Computed values

Ag3PtGd3 (space group No. 148)
functional: PBE+U
volume per atom: 23.8 Å³/atom

ordered WSe1.75Te0.25 (space group No. 6), -1.6% isotropic strain within the (001) plane
functional: r²SCAN+D3(BJ)
volume per atom: 20.7 Å³/atom

MgLi2 (space group Fd-3m), +2% biaxial strain in the (001) plane, other dimensions held
functional: MEAM (force field)
E_strained − E_unstrained: 2.066 meV atom⁻¹
mean in-plane stress (negative in compression): 0.755 GPa

TiO2 (space group No. 137)
functional: r²SCAN
remark: doubtful: the cell is unstable against strain in DFT
C11: 275.8 GPa
C12: 363.8 GPa
C13: 66.08 GPa
C33: 171.9 GPa
C44: -144.1 GPa

CdSbInS4 (space group I-4)
functional: revPBE
remark: doubtful: it includes the strain energy of another functional's geometry
ΔH_f: -0.30 eV/atom

CsCl-type AuLi
functional: PW91
density of states within about 0.2 eV of the Fermi energy: 0.232 states/eV per atom

ReTiS2Se2 (space group No. 187), using the WReS2Se2 cell parameters
functional: PBE+D3(BJ)
density of states within about 0.2 eV of the Fermi energy: 0.654 states/eV per atom
maximum atom-resolved spin moment: 0.001 μ_B

MoCrSn2Te6, freestanding sheet, using the Ge2CrMoTe6 cell parameters
functional: PBE
net magnetization: 0.57 μ_B/atom

Cu2NiAg (space group No. 166)
functional: MACE-MPA-0 (machine-learned potential)
C44: 39.39 GPa
polycrystalline Poisson's ratio ν (Hill average): 0.340
aggregate compressional wave velocity V_P: 4.466 km/s
transverse elastic wave velocity in the polycrystal: 2.197 km/s
Debye temperature from elastic constants: 309.5 K

PdIrSi2 (space group No. 25)
functional: PET-OMat-S (machine-learned potential)
remark: doubtful: it relaxed to a cell whose proportions differ from the given one's by over 8%
G_Hill: 55.31 GPa
isotropic Young's modulus in the Voigt–Reuss–Hill (VRH) scheme: 150.7 GPa
polycrystalline Poisson's ratio ν (Hill average): 0.362
aggregate compressional wave velocity V_P: 4.962 km/s
transverse elastic wave velocity in the polycrystal: 2.306 km/s
Debye temperature from elastic constants: 319.6 K

Ti2TaVO8 (space group Cmm2)
functional: PBE+U
net magnetization: 0.17 μ_B/atom

InGaNBi (space group No. 156)
functional: r²SCAN+rVV10
density of states within about 0.2 eV of the Fermi energy: 0.187 states/eV per atom
⟨v_F⟩: 10.28 10⁵ m/s

HfZrGe2O8 (space group Cm)
functional: HSEsol
calculated VBM–CBM gap: 5.63 eV

Si4Ge3C (space group P-43m), -1.5% uniaxial strain along [111], other dimensions held
functional: GFN1-xTB (tight binding)
density of states at the Fermi energy: 0.104 states/eV per atom
E_strained − E_unstrained: 2.515 meV atom⁻¹
σ (uniaxial, tension positive): -2.736 GPa

YInSc4N6 (space group No. 8)
functional: PBEsol
volume per atom: 12.0 Å³/atom

Al2Ga3InSb6 (space group No. 8)
functional: PBEsol
ΔH_f: -0.09 eV/atom